PBEsol ΔSCF on r2SCAN+rVV10 geometries gives an O atom (bonded to C; one of 5 alike) of intact adsorbed Mo(CO)6 on clean Cu$_2$O(111) slab (coverage 0.81 per nm²) (remark: not checked against measurements; another termination may be more stable; the surface is metastable, as it has a lower form; partly dissociated, with a bond stretched by over 18%; includes a rearrangement of the slab; a bond of the surface opens; less sure, as electrons probably drifted into a level that the hole pulls down) a core-level O 1s binding-energy shift (relative to O bonded to C in gaseous hexacarbonylmolybdenum) of -1.47 eV. HSE06 ΔSCF predicts that an O atom (bonded to 1 Si at 1.65 Å, 1 Zr at 2.07 Å and 1 Hf at 2.47 Å; 3.6 Å from the defect's centre; at the interface) at an O vacancy with added 2 H (charge +2; 0.7 Å into the amorphous SiO2 from the interface) in a stack of o-Hf$_{0.5}$Zr$_{0.5}$O$_2$(100) on a-SiO$_2$ (remark: atoms' shifts narrowly missed their lab check; one small model of the interface; the alloy is an ordered stand-in; includes a wider rearrangement of the stack) has a core-level O 1s binding-energy shift (relative to the same atom without the defect) of 0.69 eV.